{"formula": "GaInPd₂", "sg": "P2₁/c, #14", "xc": "r2SCAN", "ΔHf [eV/atom]": -0.6}
{"formula": "FeMnLuO₄", "sg": "R3m, #160", "xc": "r2SCAN+U", "net magnetic moment μ [μB per atom]": 0.0}
{"formula": "Sn₂GaLi", "sg": "C222₁, #20", "case": "nonmagnetic calculation", "xc": "r2SCAN", "mass per unit volume [g/cm^3]": 5.07, "crystal binding energy relative to isolated atoms [eV/atom]": 2.89}
{"formula": "Be₄CaO₅", "sg": "C2, #5", "xc": "r2SCANh", "ΔHf [eV/atom]": -3.0}
{"formula": "CaH₂B₂O₅", "sg": "Pmn2₁, #31", "xc": "r2SCAN+rVV10", "net magnetic moment μ [μB per atom]": 0.0}
{"formula": "PdK₂P₂", "sg": "Cmcm, #63", "xc": "HSE06, on r2SCAN+rVV10's cells", "pressure derivative of the HSE06 energy gap [meV per GPa]": -48.4}
{"formula": "Bi₂SmO₄I", "sg": "P4/mmm, #123", "xc": "r2SCAN+rVV10", "remark": "4f moments left out", "net magnetic moment μ [μB per atom]": 0.0}
{"formula": "Mn₄O₇", "sg": "P1̄, #2", "xc": "PBEsol+DMFT at 600 K", "magnetic-ion contribution to the states at the poorer edge of that gap [%]": 39}